Calculated properties

With MEAM (force field), we obtain for 24R-SiC (space group R3m, no. 160) (+2.4% isotropic strain within the (0001) plane) an energy difference ΔE with respect to the unstrained lattice of 19.71 meV per atom and a mean in-plane stress (negative in compression) of 12.28 GPa.